Cs2IrCl3I3 (R3m); DFT (PBE) (remark: doubtful); lattice constant c 19.25 Å
Cd3BN3 (P4/mmm), +2% uniaxial strain parallel to [100]; DFT (PBEsol); lattice constant c 8.433 Å; density 6.974 g/cm³; mean distance to the nearest neighbour 1.889 Å; shortest distance from B to its first shell of neighbours 1.357 Å; longest distance from B to its first shell of neighbours 1.357 Å; mean transverse strain -0.630 %